DFT results

O at the N position (site 4 of 5) in Ga1 In2 N5 Sc2 [Cm, no. 8] (1 out of 15) was studied in DFT-r2SCAN, where its substitution energy equals -1.7 eV. A freestanding sheet of ordered SnS1.5Se0.5 [Pm, no. 6] (2L) was studied in DFT-HSE06, where its conduction band minimum below the vacuum level equals 5.3 eV. Within TPSS, an ordered Sn0.5Si0.5O2(010) slab [Cmmm, no. 65] (16.1 Å thick layer) is found to have a conduction band minimum below the vacuum level of 5.5 eV. Within MACE-MPA-0 (machine-learned potential), C3 Ge2 Si1 [Cm, no. 8] is found to have a lowest q = 0 optical phonon frequency ν_opt (minus sign if imaginary) of 148.0 cm⁻¹. Fe substituting for Pd in Pd [Fm-3m] (1 in 27) was studied in PET-OMat-S (machine-learned potential), where its substitution energy equals -0.7 eV. Within HSE06@PBE, silicon diselenide (SiSe2) [I-42d, no. 122] is found to have a calculated VBM–CBM gap of 3.2 eV. In the lab, SiSe2 (phase not stated) shows a band gap of 2.4 eV. ordered PdTe1.75S0.25 [R3, no. 146] was studied in DFT-PBE (remark: doubtful: the cell and its end members may not have kept one structure), where its mixing energy relative to PdTe2 and PdS2 in the Pa-3 structure equals 30.12 meV per atom. Within PBEsol+D3(BJ), a freestanding sheet of ordered Cd0.5Zn0.5Cl2 [C2/m, no. 12] (2L) is found to have a calculated VBM–CBM gap of 4.2 eV. Ba1 H12 Li2 Na2 Sr3 [P-4m2, no. 115] was studied in r²SCAN+D3(BJ) (remark: doubtful: it includes the strain energy of another functional's geometry), where its formation energy from the elements equals -0.5 eV atom⁻¹. TaAsO5 [Pnma] was studied in DFT-PBE, where its cell length a equals 11.80 angstrom, its lattice parameter b equals 5.569 angstrom and its c-axis length equals 6.952 angstrom. Within LDA+U, VAsO5 [P-1] (remark: doubtful) is found to have an average electron effective mass of 3.97 mₑ. an ordered Sb2Se0.5Te2.5(010) slab [Cm, no. 8] (4.2 Å thick layer) was studied in DFT-PBE, where its surface formation energy equals 0.1 J/m^2.